{"compound": "GeSiO₄", "space_group": "Pmn2₁", "system": "(100) slab, 4.1 Å thick film", "method": "SevenNet-l3i5 (machine-learned potential)", "E_surf [J m-2]": 1.86}
{"compound": "gallium aluminum arsenide (GaAl₅As₆)", "space_group": "Pmm2", "system": "Ge_As defect (site 3 of 4), 1 in every 24 substituted", "method": "DFT-r2SCAN", "a [angstrom]": 4.005, "lattice constant b [angstrom]": 12.03, "lattice constant c [angstrom]": 5.708, "avg. dopant–NN distance (4 neighbors) [angstrom]": 2.440, "change in cell volume per atom [%]": 0.192}
{"compound": "Sc5N4P", "space_group": "R-3m", "system": "C substituting for N (site 1 of 2), 1 in 16", "method": "DFT-PBE", "a [angstrom]": 3.244, "lattice constant c [angstrom]": 42.02, "avg. dopant–NN distance (6 neighbors) [angstrom]": 2.269, "change in cell volume per atom [%]": 0.590}
{"compound": "half-Heusler LuPtBi", "system": "(110) slab, 4.7 Å thick film", "method": "DFT-PBE", "mean NN distance [angstrom]": 2.725, "slab thickness between the outermost nuclei [angstrom]": 2.869, "minimum nearest-neighbour distance [angstrom]": 2.639}
{"compound": "magnesium zinc oxide (Mg₃Zn₂O₅)", "space_group": "C2/m", "system": "neutral V_O defect (next to 5 Mg and 1 Zn), supercell of 30 atoms", "method": "DFT (LDA)", "mean outward NN displacement Δr around the defect [angstrom]": -0.022, "maximum host-atom displacement Δr_max [angstrom]": 0.472}
{"compound": "delta-NbNi₃", "system": "(100) slab, 4.3 Å thick film", "method": "DFT-PBE", "D(E) averaged from about 0.2 eV below to about 0.2 eV above EF [states/eV per atom]": 0.859}
{"compound": "barium nickel arsenide (BaNi₂As₂)", "space_group": "C2/m", "method": "DFT-PBE", "minimum nearest-neighbour distance [angstrom]": 2.354}
{"compound": "niobium sulfide (Nb₃S₄)", "space_group": "P6₃/m", "system": "neutral V_S defect (6-fold site), Nb-rich environment, 28 atoms per supercell", "method": "DFT-PBEsol", "remark": "doubtful: it includes the strain energy of another functional's geometry", "energy of formation [eV]": 1.32}
{"compound": "potassium platinum fluoride (K₂PtF₆)", "space_group": "P3̄m1", "system": "(101̄0) slab, 10.2 Å thick film", "method": "DFT-r2SCAN", "E_vac − E_VBM [eV]": 6.32}
{"compound": "CdGeHf₂Cl₁₂", "space_group": "R3̄m", "method": "HSE06@PBE", "calculated bandgap energy [eV]": 4.65}
{"compound": "cerium sulfide (CeS)", "system": "film with its surfaces parallel to the (110) planes, ~10 Å thick", "method": "HSEsol", "calculated bandgap energy [eV]": 0.00}
{"compound": "TaSiC2", "space_group": "P3m1", "method": "DFT-PBE", "D(E) averaged from about 0.4 eV below to about 0.4 eV above EF [states/eV per atom]": 0.410}
{"compound": "W3Te2S4", "system": "sheet", "method": "Stillinger-Weber (force field)", "remark": "doubtful: the cell and its end members may not have kept one structure", "enthalpy of mixing from the two-dimensional end members WTe₂ and WS₂ of the same structure type [meV atom⁻¹]": 49.23}
{"compound": "tantalum niobium oxide (TaNbO₅)", "space_group": "P1̄", "method": "DFT-r2SCAN", "remark": "doubtful", "me* [m₀]": 1.58}
{"compound": "CdBeSeTe", "space_group": "P3m1", "system": "(112̄0) slab, 8.3 Å thick film", "method": "DFT-PBE", "mean NN distance [angstrom]": 2.357, "slab thickness between the outermost nuclei [angstrom]": 6.845, "minimum nearest-neighbour distance [angstrom]": 2.140}
{"compound": "gray Se", "system": "neutral V_Se defect, supercell of 27 atoms", "method": "DFT-PBE", "calculated largest spacing between adjacent energy levels near the Fermi level [eV]": 0.421, "calculated highest occupied to lowest unoccupied eigenvalue gap [eV]": 0.305, "experiment": "undoped Se (hexagonal, P3121): band gap 1.75 eV (approximate value, optical)"}